First-principles data

compound, symmetry, system, theory, lowest optical-branch frequency at the BZ center (negative for an imaginary mode) [cm^-1]
K2PbSnSb2, P3m1, -, r2SCAN, 30.45
CaMgGe, P4/nmm, -, r2SCAN, 112.7
V3Co2Ir, C2/m, -, PET-OMat-S (machine-learned potential), 94.10
BN, F-43m, +3% shear strain between [110] and [001], r2SCAN, 996.5